Computed values

We ran PBEsol + Boltzmann transport with a constant mean free path on GeNb3S6 [P63/mcm] (r2SCAN structure) (remark: the same calculation in r2SCAN missed its lab check; so anisotropic that a polycrystal's value can lie far from the mean) and found that its effective carrier density derived from the magnitude of the averaged Hall coefficient at 295 K is 0.504 ×10²² cm⁻³ and its μ_H(295 K) per nm of mean free path is 3.58 cm²/(V s).
We ran r2SCAN + Boltzmann transport with a constant mean free path on sudburyite (PdSb) (r2SCAN structure) (remark: this method missed its lab check) and found that its effective carrier density derived from the magnitude of the averaged Hall coefficient at 295 K is 6.55 ×10²² cm⁻³ and its μ_H(295 K) per nm of mean free path is 0.927 cm²/(V s).
We ran r2SCAN + Boltzmann transport with a constant mean free path on HfBe2 [P6/mmm, #191] (r2SCAN structure) (remark: this method missed its lab check; the lattice has imaginary phonons at 295 K in one or more functionals) and found that its effective carrier density derived from the magnitude of the averaged Hall coefficient at 295 K is 4.38 ×10²² cm⁻³ and its μ_H(295 K) per nm of mean free path is 1.58 cm²/(V s).
We ran r2SCAN + Boltzmann transport with a constant mean free path on HfNiGe [Pnma] (r2SCAN structure, axes b < a < c) (remark: this method missed its lab check; the bands' parts of the mean Hall coefficient nearly cancel, so unequal scattering could change even its sign; so anisotropic that a polycrystal's value can lie far from the mean) and found that its effective carrier density derived from the magnitude of the averaged Hall coefficient at 295 K is 0.360 ×10²² cm⁻³ and its μ_H(295 K) per nm of mean free path is 1.49 cm²/(V s).
We ran PBEsol + Boltzmann transport with a constant mean free path on SnNb3S6 [P63/mcm] (r2SCAN structure) (remark: the same calculation in r2SCAN missed its lab check; so anisotropic that a polycrystal's value can lie far from the mean) and found that its effective carrier density derived from the magnitude of the averaged Hall coefficient at 295 K is 0.418 ×10²² cm⁻³ and its μ_H(295 K) per nm of mean free path is 4.01 cm²/(V s).
When CaCd2 [Imma, #74] (r2SCAN structure, axes a < b < c) is calculated with r2SCAN + SOC + Boltzmann transport with a constant mean free path (remark: the same calculation in r2SCAN missed its lab check), the effective carrier density derived from the magnitude of the averaged Hall coefficient at 295 K is 36.4 ×10²² cm⁻³ and the μ_H(295 K) per nm of mean free path is 0.112 cm²/(V s).
We ran LAK + Boltzmann transport with a constant mean free path on fluorite-type AuGa2 (r2SCAN structure) (remark: the same calculation in r2SCAN missed its lab check) and found that its effective carrier density derived from the magnitude of the averaged Hall coefficient at 295 K is 3.05 ×10²² cm⁻³ and its μ_H(295 K) per nm of mean free path is 1.88 cm²/(V s).
When Y2Au2Sn [P42/mnm, #136] (r2SCAN structure) is calculated with r2SCAN + SOC + Boltzmann transport with a constant mean free path (remark: the same calculation in r2SCAN missed its lab check; so anisotropic that a polycrystal's value can lie far from the mean), the effective carrier density derived from the magnitude of the averaged Hall coefficient at 295 K is 1.72 ×10²² cm⁻³ and the μ_H(295 K) per nm of mean free path is 1.20 cm²/(V s).
When Mo3Al2C [P4132] (r2SCAN structure) is calculated with HSE06 + Boltzmann transport with a constant mean free path (remark: the same calculation in r2SCAN missed its lab check), the effective carrier density derived from the magnitude of the averaged Hall coefficient at 295 K is 0.615 ×10²² cm⁻³ and the μ_H(295 K) per nm of mean free path is 4.35 cm²/(V s).
When ZrOsSi [Pnma, #62] (r2SCAN structure, axes b < a < c) is calculated with PBEsol + Boltzmann transport with a constant mean free path (remark: the same calculation in r2SCAN missed its lab check; it has a gap, or nearly one, in some functional, so may be no metal), the effective carrier density derived from the magnitude of the averaged Hall coefficient at 295 K is 0.326 ×10²² cm⁻³ and the μ_H(295 K) per nm of mean free path is 2.63 cm²/(V s).
We ran LAK + Boltzmann transport with a constant mean free path on La10Si8O3 [P6/mmm, #191] (r2SCAN structure) (remark: the same calculation in r2SCAN missed its lab check) and found that its effective carrier density derived from the magnitude of the averaged Hall coefficient at 295 K is 1.89 ×10²² cm⁻³ and its μ_H(295 K) per nm of mean free path is 0.881 cm²/(V s).
We ran r2SCAN + SOC + Boltzmann transport with a constant mean free path on Pt5ZnP [P4/mmm, #123] (r2SCAN structure) (remark: the same calculation in r2SCAN missed its lab check) and found that its effective carrier density derived from the magnitude of the averaged Hall coefficient at 295 K is 1.33 ×10²² cm⁻³ and its μ_H(295 K) per nm of mean free path is 2.88 cm²/(V s).
When LaIr4B4 [P42/n, #86] (r2SCAN structure) is calculated with HSE06 + Boltzmann transport with a constant mean free path (remark: the same calculation in r2SCAN missed its lab check; so anisotropic that a polycrystal's value can lie far from the mean), the effective carrier density derived from the magnitude of the averaged Hall coefficient at 295 K is 0.805 ×10²² cm⁻³ and the μ_H(295 K) per nm of mean free path is 2.39 cm²/(V s).
We ran LAK + Boltzmann transport with a constant mean free path on Zr9Ni11 [I4/m, #87] (r2SCAN structure) (remark: the same calculation in r2SCAN missed its lab check) and found that its effective carrier density derived from the magnitude of the averaged Hall coefficient at 295 K is 1.08 ×10²² cm⁻³ and its μ_H(295 K) per nm of mean free path is 2.22 cm²/(V s).
We ran r2SCAN + Boltzmann transport with a constant mean free path on Y3Tl5 [Cmcm, #63] (r2SCAN structure, axes b < a < c) (remark: this method missed its lab check; the bands' parts of the mean Hall coefficient nearly cancel, so unequal scattering could change even its sign) and found that its effective carrier density derived from the magnitude of the averaged Hall coefficient at 295 K is 2.43 ×10²² cm⁻³ and its μ_H(295 K) per nm of mean free path is 1.09 cm²/(V s).
When CaAu2Ge2 [I4/mmm, #139] (r2SCAN structure) is calculated with r2SCAN + SOC + Boltzmann transport with a constant mean free path (remark: the same calculation in r2SCAN missed its lab check), the effective carrier density derived from the magnitude of the averaged Hall coefficient at 295 K is 7.96 ×10²² cm⁻³ and the μ_H(295 K) per nm of mean free path is 0.534 cm²/(V s).
We ran HSE06 + Boltzmann transport with a constant mean free path on A15 Mo3Os [Pm-3n, #223] (r2SCAN structure) (remark: the same calculation in r2SCAN missed its lab check; the mean Hall coefficient's sign depends on the scattering that is assumed) and found that its effective carrier density derived from the magnitude of the averaged Hall coefficient at 295 K is 17.2 ×10²² cm⁻³ and its μ_H(295 K) per nm of mean free path is 0.418 cm²/(V s).
When Li3Zn2Sn4 [P63/mmc, #194] (r2SCAN structure) is calculated with r2SCAN + Boltzmann transport with a constant mean free path (remark: this method missed its lab check), the effective carrier density derived from the magnitude of the averaged Hall coefficient at 295 K is 0.511 ×10²² cm⁻³ and the μ_H(295 K) per nm of mean free path is 3.80 cm²/(V s).
We ran HSE06 + Boltzmann transport with a constant mean free path on Heusler Cu2ZrAl [Fm-3m, #225] (r2SCAN structure) (remark: the same calculation in r2SCAN missed its lab check) and found that its effective carrier density derived from the magnitude of the averaged Hall coefficient at 295 K is 3.41 ×10²² cm⁻³ and its μ_H(295 K) per nm of mean free path is 1.47 cm²/(V s).
We ran PBEsol + Boltzmann transport with a constant mean free path on Heusler Pd2HfAl [Fm-3m] (r2SCAN structure) (remark: the same calculation in r2SCAN missed its lab check; the lattice has imaginary phonons at 295 K in one or more functionals) and found that its effective carrier density derived from the magnitude of the averaged Hall coefficient at 295 K is 45.4 ×10²² cm⁻³ and its μ_H(295 K) per nm of mean free path is 0.125 cm²/(V s).
When SrPdAs [P63/mmc, #194] (r2SCAN structure) is calculated with PBEsol + Boltzmann transport with a constant mean free path (remark: the same calculation in r2SCAN missed its lab check; so anisotropic that a polycrystal's value can lie far from the mean), the effective carrier density derived from the magnitude of the averaged Hall coefficient at 295 K is 1.02 ×10²² cm⁻³ and the μ_H(295 K) per nm of mean free path is 3.95 cm²/(V s).
We ran r2SCAN + Boltzmann transport with a constant mean free path on CaSn3 [Pm-3m, #221] (r2SCAN structure) (remark: this method missed its lab check; the lattice has imaginary phonons at 295 K in one or more functionals; the bands' parts of the mean Hall coefficient nearly cancel, so unequal scattering could change even its sign) and found that its effective carrier density derived from the magnitude of the averaged Hall coefficient at 295 K is 1.77 ×10²² cm⁻³ and its μ_H(295 K) per nm of mean free path is 1.77 cm²/(V s).
When LaRh3B2 [P6/mmm, #191] (r2SCAN structure) is calculated with r2SCAN + Boltzmann transport with a constant mean free path (remark: this method missed its lab check; so anisotropic that a polycrystal's value can lie far from the mean), the effective carrier density derived from the magnitude of the averaged Hall coefficient at 295 K is 1.68 ×10²² cm⁻³ and the μ_H(295 K) per nm of mean free path is 3.46 cm²/(V s).
When Pt3Bi2S2 [I213, #199] (r2SCAN structure) is calculated with PBEsol + Boltzmann transport with a constant mean free path (remark: the same calculation in r2SCAN missed its lab check), the effective carrier density derived from the magnitude of the averaged Hall coefficient at 295 K is 3.12 ×10²² cm⁻³ and the μ_H(295 K) per nm of mean free path is 0.550 cm²/(V s).
We ran PBEsol + Boltzmann transport with a constant mean free path on θ-CuAl2 [I4/mcm, #140] (r2SCAN structure) (remark: the same calculation in r2SCAN missed its lab check) and found that its effective carrier density derived from the magnitude of the averaged Hall coefficient at 295 K is 10.3 ×10²² cm⁻³ and its μ_H(295 K) per nm of mean free path is 0.804 cm²/(V s).
When theta-CuGa2 (r2SCAN structure) is calculated with r2SCAN + SOC + Boltzmann transport with a constant mean free path (remark: the same calculation in r2SCAN missed its lab check), the effective carrier density derived from the magnitude of the averaged Hall coefficient at 295 K is 52.2 ×10²² cm⁻³ and the μ_H(295 K) per nm of mean free path is 0.119 cm²/(V s).
When LiRuSn4 [I4/mcm, #140] (r2SCAN structure) is calculated with LAK + Boltzmann transport with a constant mean free path (remark: the same calculation in r2SCAN missed its lab check; so anisotropic that a polycrystal's value can lie far from the mean), the effective carrier density derived from the magnitude of the averaged Hall coefficient at 295 K is 0.617 ×10²² cm⁻³ and the μ_H(295 K) per nm of mean free path is 4.73 cm²/(V s).
We ran LAK + Boltzmann transport with a constant mean free path on ScAlGe [Cmcm, #63] (r2SCAN structure, axes a < c < b) (remark: the same calculation in r2SCAN missed its lab check) and found that its effective carrier density derived from the magnitude of the averaged Hall coefficient at 295 K is 1.67 ×10²² cm⁻³ and its μ_H(295 K) per nm of mean free path is 1.92 cm²/(V s).
When TiP-type HfAs (r2SCAN structure) is calculated with r2SCAN + SOC + Boltzmann transport with a constant mean free path (remark: the same calculation in r2SCAN missed its lab check), the effective carrier density derived from the magnitude of the averaged Hall coefficient at 295 K is 0.403 ×10²² cm⁻³ and the μ_H(295 K) per nm of mean free path is 4.57 cm²/(V s).
We ran r2SCAN + SOC + Boltzmann transport with a constant mean free path on Pt3Ge2 [Cmcm, #63] (r2SCAN structure, axes a < c < b) (remark: the same calculation in r2SCAN missed its lab check) and found that its effective carrier density derived from the magnitude of the averaged Hall coefficient at 295 K is 8.91 ×10²² cm⁻³ and its μ_H(295 K) per nm of mean free path is 0.504 cm²/(V s).
We ran HSE06 + Boltzmann transport with a constant mean free path on HfPdGa [P-62c, #190] (r2SCAN structure) (remark: the same calculation in r2SCAN missed its lab check; so anisotropic that a polycrystal's value can lie far from the mean) and found that its effective carrier density derived from the magnitude of the averaged Hall coefficient at 295 K is 0.418 ×10²² cm⁻³ and its μ_H(295 K) per nm of mean free path is 3.30 cm²/(V s).
When NbPS [Immm] (r2SCAN structure, axes a < b < c) is calculated with r2SCAN + Boltzmann transport with a constant mean free path (remark: this method missed its lab check; so anisotropic that a polycrystal's value can lie far from the mean), the effective carrier density derived from the magnitude of the averaged Hall coefficient at 295 K is 1.31 ×10²² cm⁻³ and the μ_H(295 K) per nm of mean free path is 2.09 cm²/(V s).